Computed values

According to G0W0@r2SCAN + r2SCAN+rVV10 relaxation energies, the Si_Cd defect in ordered Mg0.75Cd0.25Te (P-43m) (atomically ordered alloy) (remark: spin-orbit coupling matters here, and is left out; a charge may not be stable; the host's gap may be too narrow; not converged with the cell's size; not checked against measurements) has a (0/−1) level relative to the valence band maximum of 3.18 eV.